Calculated properties

zinc-blende GaAs (F-43m), Cd substituting for Ga, 1 in 16 by PET-OMAD-S (machine-learned potential) => substitution energy 0.91 eV
monoclinic AlAsN2O (No. 9), substitutional cadmium impurity at the aluminum site, on 1 of 6 sublattice sites by PBE+D3(BJ) (remark: doubtful: it includes the strain energy of another functional's geometry) => substitution energy 6.15 eV
Zn2Al5 (C2/m), Ga substituting for Zn, 1 in 10 by r²SCAN+rVV10 (remark: doubtful: it includes the strain energy of another functional's geometry) => substitution energy 0.07 eV
HfSTe, substitutional chlorine impurity at the tellurium site in a sheet, on 1 of 12 sublattice sites by DFT (PBEsol) (remark: doubtful) => substitution energy -1.27 eV
trigonal Zr2TiN3 (No. 164), substitutional tantalum impurity at the zirconium site, on 1 of 8 sublattice sites by PBE+rVV10L (remark: doubtful: it includes the strain energy of another functional's geometry) => substitution energy 1.58 eV
trigonal Be2YTaSi2 (No. 164), substitutional lutetium impurity at the yttrium site, on 1 of 4 sublattice sites by PW91 (remark: doubtful: it includes the strain energy of another functional's geometry) => substitution energy 0.19 eV
trigonal GaBN2 (No. 156), substitutional lead impurity at the gallium site (site 1 of 3), on 1 of 12 sublattice sites by DFT (PBEsol) => substitution energy 6.26 eV
rock-salt silver(I) chloride (No. 225), substitutional copper impurity at the silver site, on 1 of 16 sublattice sites by DFT-LDA (remark: doubtful) => substitution energy 0.29 eV
trigonal SnGe (No. 156), substitutional lead impurity at the germanium site (site 1 of 3), on 1 of 12 sublattice sites by r2SCAN meta-GGA => substitution energy 0.46 eV
Heusler LuAu2In, substitutional lead impurity at the indium site, on 1 of 8 sublattice sites by rVV10 (remark: doubtful: it includes the strain energy of another functional's geometry) => substitution energy 0.58 eV
antifluorite magnesium germanide (No. 225), substitutional antimony impurity at the germanium site, on 1 of 8 sublattice sites by TPSS => substitution energy 0.08 eV
α-ThSi2-type lanthanum disilicide, substitutional gallium impurity at the silicon site, on 1 of 20 sublattice sites by PBE+D3(BJ) (remark: doubtful: it includes the strain energy of another functional's geometry) => substitution energy -0.20 eV
rhombohedral AlBAs2 (No. 160), substitutional silicon impurity at the arsenic site (next to 1 B), on 1 of 14 sublattice sites by PET-OMAD-S+D3(BJ) (machine-learned potential) => substitution energy 1.16 eV
cubic cobalt (No. 227), nickel substitutional (16-fold site), on 1 of 24 sublattice sites by SevenNet-0 (machine-learned potential) => substitution energy 0.22 eV
tetragonal potassium tetrachloropalladate (No. 123), substitutional sodium impurity at the potassium site, on 1 of 8 sublattice sites by DFT-LDA (remark: doubtful: it includes the strain energy of another functional's geometry) => substitution energy 0.62 eV
hexagonal WSeTe (No. 186), substitutional vanadium impurity at the tungsten site, doped at 1 in 8, biaxially strained by -1.5% in the (0001) plane by DFT (PBE) (remark: doubtful: it includes the strain energy of another functional's geometry) => substitution energy -0.38 eV
orthorhombic W2MoSi6 (No. 21), substitutional vanadium impurity at the tungsten site, on 1 of 8 sublattice sites by PET-OMat-S (machine-learned potential) => substitution energy -0.85 eV
SnSb2Te4, substitutional thallium impurity at the tin site in a sheet, biaxially strained in plane by +1%, doped at 1 in 4 by MACE-MPA-0+D3(BJ) (machine-learned potential) => substitution energy 0.22 eV
HfTiC2 (R-3m), N substituting for C, 1 in 14 by PET-OMat-S (machine-learned potential) => substitution energy -2.29 eV
tetragonal Ti8N5 (No. 115), substitutional carbon impurity at the nitrogen site (site 2 of 4), on 1 of 10 sublattice sites by DFT (PBEsol) => substitution energy 2.21 eV
hexagonal H4NF (No. 186), substitutional silicon impurity at the nitrogen site, on 1 of 6 sublattice sites by LAK (remark: doubtful: it includes the strain energy of another functional's geometry) => substitution energy 6.59 eV
rhombohedral Hf2CO (No. 166), substitutional niobium impurity at the hafnium site, on 1 of 14 sublattice sites by MACE-MPA-0 (machine-learned potential) => substitution energy 1.31 eV
triclinic InGaS3 (No. 1), substitutional lead impurity at the indium site (4-fold site), on 1 of 6 sublattice sites by PBE+D3 (remark: doubtful: it includes the strain energy of another functional's geometry) => substitution energy 1.46 eV
tetragonal SnCdSe2 (No. 123), substitutional indium impurity at the cadmium site, on 1 of 8 sublattice sites by PET-OMat-S (machine-learned potential) => substitution energy -0.01 eV
NbGeSb (P4/nmm), Bi substituting for Sb, 1 in 8 by PET-OMat-S (machine-learned potential) => substitution energy 0.76 eV
monoclinic W2Mo2S7Se (No. 8), substitutional antimony impurity at the sulfur site (site 4 of 7), on 1 of 14 sublattice sites by PBE+D3(BJ) => substitution energy 2.68 eV
tetragonal WMoO6 (No. 99), substitutional tantalum impurity at the molybdenum site, on 1 of 4 sublattice sites by DFT (PBE) => substitution energy -1.39 eV
KRbWCl6 (F-43m), Bi substituting for W, 1 in 4 by PET-OMat-S (machine-learned potential) => substitution energy -0.88 eV
BiSbSeTe2, substitutional iodine impurity at the tellurium site (site 2 of 4) in a sheet, on 1 of 8 sublattice sites by PET-OMat-S (machine-learned potential) => substitution energy 0.09 eV
tetragonal Nb4FeSi (No. 124), substitutional gallium impurity at the silicon site, on 1 of 4 sublattice sites by PET-OMAD-S (machine-learned potential) => substitution energy 0.91 eV
graphite (carbon) (No. 194), silicon substitutional (site 1 of 2), on 1 of 36 sublattice sites by revTPSS (remark: doubtful: it includes the strain energy of another functional's geometry) => substitution energy 3.93 eV
tetragonal boron thiophosphate (No. 82), substitutional germanium impurity at the boron site, on 1 of 5 sublattice sites by PET-OMat-S (machine-learned potential) => substitution energy 0.71 eV